1. AlGa₃NPAs₂ in Cm: DFT-r2SCAN formation energy -0.5 eV per atom